With r2SCAN+rVV10, we obtain for an Mo_6 cluster adsorbed on the α-cristobalite SiO<sub>2</sub>(101) surface at a coverage of 4.9 single silanols/nm² (most stable configuration found, no reaction with the surface) (remark: this method missed its lab check; may include a change of the surface itself; rests on an intact structure that is metastable against reacting with the surface) a binding energy per atom relative to isolated adatoms (positive = bound) of 2.59 eV, an energy to remove one atom from the cluster as an isolated adatom of 3.59 eV, a per-atom energy with the bulk metal as zero of 3.02 eV, a cluster binding energy per atom with respect to atoms in vacuum (> 0 if bound) of 2.97 eV, a splitting energy into 4-atom + 2-atom adsorbed clusters of 4.17 eV and a splitting energy into 3-atom + 3-atom adsorbed clusters of 6.14 eV.
Calculations on a cluster of 3 W atoms on a MoS<sub>2</sub> monolayer (most stable configuration found, no reaction with the surface) with rev-vdW-DF2 (remark: the same calculation in r2SCAN+rVV10 missed its lab check; rests on an intact structure that is metastable against reacting with the surface) yield a binding energy per atom relative to isolated adatoms (positive = bound) of 2.25 eV, a per-atom energy with the bulk metal as zero of 4.18 eV and a cluster binding energy per atom with respect to atoms in vacuum (> 0 if bound) of 4.55 eV.
Calculations on Mo_2 on Si(111):CH<sub>3</sub>, one CH<sub>3</sub> per outermost Si atom (most stable configuration found, no reaction with the surface) with r2SCAN+rVV10 (remark: this method missed its lab check; an atom lies within the surface; includes the cost of raising sunken adatoms to the surface; rests on an intact structure that is metastable against reacting with the surface) yield a binding energy per atom relative to isolated adatoms (positive = bound) of -0.38 eV and an energy to remove one atom from the cluster as an isolated adatom of -0.76 eV.
With GGA-PBEsol, we obtain for Au_5/NH-TiN(111) (full NH layer on the next N sites) (most stable configuration found, no reaction with the surface) (remark: the same calculation in r2SCAN+rVV10 missed its lab check; a larger cell may hold a lower, longer shape; an idealized termination) a binding energy per atom relative to isolated adatoms (positive = bound) of 0.64 eV, an energy to remove one atom from the cluster as an isolated adatom of 0.90 eV, a per-atom energy with the bulk metal as zero of 1.37 eV, a cluster binding energy per atom with respect to atoms in vacuum (> 0 if bound) of 2.36 eV and a splitting energy into 3-atom + 2-atom adsorbed clusters of 0.95 eV.